Computed values

Calculations on Na₂ThSb₂ (P3̄m1) (temperature: 600, carriers: holes, doping: 19) with AMSET in r2SCAN with spin-orbit coupling yield an AMSET thermopower at 600 K for 10¹⁹ cm⁻³ hole doping of 417 uV/K.
With AMSET in r2SCAN with spin-orbit coupling, we obtain for AgErTe₂ (P4̄2₁m) an AMSET thermopower at 600 K for 10¹⁹ cm⁻³ hole doping of 355 uV/K.